Simulation summary

r2SCAN+rVV10 run on Be-substituted polar orthorhombic ZrO2 with Be on 3.12% of cation sites and 1.56% of the O sites vacant to compensate it, (111) film, 0% epitaxial strain, one Zr31BeO63 SQS supercell finished: volume per cation = 33.89 Å³, average polar anion displacement relative to the fluorite structure = 0.266 angstrom, mean in-plane stress (tensile positive) = -0.4 GPa
r2SCAN+rVV10 run on Sr-substituted polar orthorhombic ZrO2 with Sr on 3.12% of cation sites and 1.56% of the O sites vacant to compensate it, (111) film, -2% biaxial strain, Zr31SrO63 SQS cell, homogeneous polarization switching via Pbcm with O crossing the cation planes finished: transition-state volume per cation = 32.89 Å³, calculated bandgap (at the transition state) = 3.8 eV
r2SCAN+rVV10 run on Sc-substituted polar orthorhombic ZrO2 with Sc on 6.25% of cation sites and 1.56% of the O sites vacant to compensate it, -3% biaxially strained (111) film, disorder represented by a single Zr30Sc2O63 SQS, concerted polarization flip along the tetragonal pathway finished: transition-state volume per cation = 33.11 Å³, calculated bandgap (at the transition state) = 4.0 eV
r2SCAN+rVV10 run on layered hexagonal (held flat) Al0.67Sc0.33N with La on 16.7% of the cation sites, stress-free, one quasi-random Al24Sc16La8N48 cell finished: volume per cation = 25.51 Å³, axial ratio = 1.248
r2SCAN+rVV10 run on w-ZnO:Mg with Mg at 33.3% of cation sites, (0001)-oriented film at -1% epitaxial strain, biaxial, one Zn32Mg16O48 special quasirandom structure, uniform switching through the hexagonal layered (h-BN-type) phase finished: transition-state volume per cation = 21.22 Å³, (c/a)_TS = 1.487, calculated bandgap (at the transition state) = 2.3 eV
r2SCAN+rVV10 run on gadolinium- and titanium-doped Pca2_1 ZrO2 with the two dopants on 6.25% and 3.12% of the cation sites respectively and 1.56% of the O sites vacant for charge compensation, 0 GPa, Zr29Gd2TiO63 quasirandom supercell, single configuration finished: volume per cation = 34.26 Å³, average polar anion displacement relative to the fluorite structure = 0.261 angstrom
r2SCAN+rVV10 run on HfO2:(Gd,Ta) in the polar Pca2₁ phase, on 12.5% and 12.5% of cation sites respectively, zero stress, one Hf24Gd4Ta4O64 SQS supercell, coherent switching, oxygen moving across the cation planes, Pbcm pathway (remark: 4f levels left out) finished: transition-state volume per cation = 33.11 Å³, calculated bandgap (at the transition state) = 4.0 eV
r2SCAN+rVV10 run on calcium and silicon co-doped GaN, hexagonal BN-like polymorph with planarity enforced, 8.33% and 8.33% of cation sites respectively, 0 GPa, Ga40Ca4Si4N48 quasirandom supercell, single configuration finished: volume per cation = 22.37 Å³, axial ratio = 1.361